Computed values

PBEsol predicts that ErAl2Ge2 (P-3m1) has a volume of 20.3 Å³ per atom.
GFN1-xTB (tight binding) gives SnGe2Si2 (Cm) (-2% biaxial strain in the (100) plane) an E_strained − E_unstrained of 8.015 meV/atom and an average of the two in-plane principal stresses (tension taken as positive) of -2.620 GPa.
In experiments on SSn (alpha), the bulk modulus is 36.6 GPa. PBE gives rock-salt SSn (Fm-3m) a compression modulus of 55 GPa.
PW91 gives tetragonal O3PbTi (P4mm) (-1.6% biaxial strain in the (001) plane) a theoretical band gap of 1.75 eV.
PBE predicts that Co3Te4 (Fd-3m) (+3% biaxial strain in the (001) plane) (remark: doubtful) has an E_strained − E_unstrained of 13.45 meV/atom.
PBEsol gives CdZn2 (P6/mmm) (remark: without LO-TO splitting) a highest Γ-point phonon frequency of 191 cm⁻¹.
SevenNet-0+D3(BJ) (machine-learned potential) gives a sheet of MoSe2 (remark: without LO-TO splitting) a highest Γ-point phonon frequency of 338 cm⁻¹.
PBEsol gives Co2Cu3Al3 (P-6m2) (on the lattice of Rh2Cu3Al3) a magnetization M of 0.08 Bohr magnetons per atom.